Simulation summary

| Formula | Space group | Case | Theory | Result |
|---|---|---|---|---|
| h-BN | - | +1.6% axial strain in the [11-20] direction | DFT (LDA) | energy relative to the unstrained structure 5.763 meV per atom; uniaxial stress (+ tensile, − compressive) 13.41 GPa |
| Cd3STe2 | I-4m2 | +2% biaxial strain in the (100) plane, other dimensions held | DFT-PBE | energy relative to the unstrained structure 6.596 meV per atom; average of the two in-plane principal stresses (tension taken as positive) 1.696 GPa |